| crystal | symmetry | functional | result |
|---|---|---|---|
| Ca₂HfTaAs₄ | P2/m | DFT (r2SCAN) | magnitude of e²qQ/h at the Ta site 762 MHz; highest ν_NQR(Ta) 156 MHz |
| La4Sb2Te | I-42d | r2SCAN+rVV10 | wavelength at the reflectance minimum 590 nm; R_min at the reflectivity dip 20 % |
| Sr₅Pd₂Ga | I4/mcm | DFT (r2SCAN) | ε2^inter(3 eV) 5.0; ε2^inter(5 eV) 2.9 |
| BiCuGe2O6 | C2/c | DFT (r2SCAN) | electric field gradient (EFG) Vzz at bismuth nuclei 9.14 ×10²¹ V/m²; electric field gradient asymmetry η at the bismuth nucleus 0.58; magnitude of e²qQ/h at the Bi site 93.3 MHz; highest ν_NQR(Bi) 15.1 MHz; electric field gradient (EFG) Vzz at copper nuclei -9.26 ×10²¹ V/m²; electric field gradient asymmetry η at the copper nucleus 0.17 |